Calculated properties

With DFT (r2SCAN), we obtain for NaCuCrS3 [P21/m] a μ0M of 0.25 T and a Fermi-level spin polarization of 41 %.
Calculations on Y8Si3PTe3 [R-3m] with r²SCAN+rVV10 yield a cell volume per atom of 28 Å^3/atom.
Calculations on orthorhombic NiRu3Zr4 [Pmmm] with DFT (r2SCAN) yield a formation energy per atom of -0.6 eV per atom.
With r²SCAN+rVV10, we obtain for orthorhombic Pb4RaSe5 [Immm] an EFG tensor eigenvalue Vzz for Ra of -21.6 ×10²¹ V/m² and an asymmetry parameter η of the Ra EFG tensor of 0.76.